[r2SCAN] Cr6 Ni16 Si7 (No. 225): shortest Ni–Si distance = 2.24 Å, shortest Cr–Ni distance = 2.64 Å
[r²SCAN+rVV10] C₁₀H₆B₂N₄F₄ (No. 12): shortest C–H distance = 1.06 Å, C–C nearest-neighbor distance = 1.21 Å, shortest C–N distance = 1.33 Å, shortest B–F distance = 1.38 Å
[r²SCAN+rVV10] Ra2ZnBi2 (Ibam): shortest Zn–Bi distance = 2.86 Å, shortest Ra–Zn distance = 3.50 Å
[r2SCAN] Na4CeSc3Se8 (R-3m): shortest Sc–Se distance = 2.75 Å, shortest Na–Se distance = 2.90 Å, shortest Ce–Se distance = 2.91 Å
[r2SCAN] Ir1 Sr2 Zn1 (No. 38): shortest Ir–Zn distance = 2.48 Å, shortest Sr–Ir distance = 3.13 Å, shortest Sr–Zn distance = 3.13 Å
[r2SCAN] Mo1 Sn3 V12 (No. 47): V–V nearest-neighbor distance = 2.31 Å, shortest V–Mo distance = 2.64 Å, shortest V–Sn distance = 2.74 Å
[r2SCAN] Al3 C3 Nb4 Ti2 (No. 15): shortest Ti–C distance = 2.13 Å, shortest Nb–C distance = 2.16 Å, shortest Ti–Al distance = 2.86 Å
[r2SCAN] Al2 Ba5 Cl1 In2 Ir1 O13 (No. 194): shortest Al–O distance = 1.72 Å, shortest Ir–O distance = 1.98 Å, shortest In–O distance = 2.07 Å, shortest Ba–O distance = 2.78 Å, shortest Ba–Cl distance = 3.01 Å